Simulation summary

formula; space group; system; theory; remark; result
Cu₂Al₃; P3̄m1; isolated [21̄1̄0] nanowire with a diameter of 0.47 nm, made, wire stoichiometry Al₃Cu₂, 5 atoms in the 1D unit cell; DFT (r2SCAN); "magnetic here, unlike the bulk, perhaps spuriously; another spin state competes"; "maximum atomic magnetic moment 0.02 Bohr magnetons; minimum atomic magnetic moment m_min (negative when opposite to the largest moment) 0.00 Bohr magnetons; sum of local magnetic moments per 5-atom cell 0.05 Bohr magnetons"
ScAl; Pm3̄m; isolated [100] nanowire with a diameter of 0.47 nm, made, wire stoichiometry Al₂Sc, 3 atoms in the 1D unit cell; DFT (r2SCAN); "the relaxation wasn't fully converged; magnetic here, unlike the bulk, perhaps spuriously"; "maximum atomic magnetic moment 0.34 Bohr magnetons; minimum atomic magnetic moment m_min (negative when opposite to the largest moment) 0.01 Bohr magnetons; sum of local magnetic moments per 3-atom cell 0.36 Bohr magnetons"
Rh; Fm3̄m; cleavage fracture on a (111) plane decorated with Ag_Rh substitutional defects, 4.0 Ag atoms/nm² (1 per 4 primitive surface cells), charge-neutral supercell, cleaved between atomic layers 2.19 Å apart; DFT (r2SCAN); r2SCAN probably overstates the clean faces' magnetism; "maximum local magnetic moment at a rigid opening of 0.45 Å 0.31 Bohr magnetons; maximum local magnetic moment at a rigid opening of 0.65 Å 0.49 Bohr magnetons; maximum local magnetic moment at a rigid opening of 0.9 Å 0.61 Bohr magnetons; maximum local magnetic moment at a rigid opening of 1.4 Å 0.72 Bohr magnetons; maximum local magnetic moment at a rigid opening of 2.2 Å 0.78 Bohr magnetons; maximum local magnetic moment at large rigid separation 0.77 Bohr magnetons"
Ru₂Al₃; I4/mmm; isolated [110] nanowire with a diameter of 1.09 nm, made, wire stoichiometry Al₁₈Ru₁₂, 30 atoms in the 1D unit cell; PBEsol on rescaled r2SCAN geometries; "functionals differ widely on its moments; its moments gain little, and may vanish with more k-points"; maximum atomic magnetic moment 0.00 Bohr magnetons
Al₂Sc; Fd3̄m; isolated [110] nanowire with a diameter of 1.19 nm, made, wire stoichiometry Al₂₂Sc₁₁, 33 atoms in the 1D unit cell; PBEsol on rescaled r2SCAN geometries; -; "maximum atomic magnetic moment 0.31 Bohr magnetons; minimum atomic magnetic moment m_min (negative when opposite to the largest moment) 0.00 Bohr magnetons; sum of local magnetic moments per 33-atom cell 2.00 Bohr magnetons"
Os₂Al₃; I4/mmm; isolated [110] nanowire with a diameter of 0.77 nm, made, wire stoichiometry Al₉Os₆, 15 atoms in the 1D unit cell; DFT (r2SCAN); "magnetic here, unlike the bulk, perhaps spuriously; another spin state competes"; "maximum atomic magnetic moment 0.29 Bohr magnetons; minimum atomic magnetic moment m_min (negative when opposite to the largest moment) -0.01 Bohr magnetons; sum of local magnetic moments per 15-atom cell 1.11 Bohr magnetons"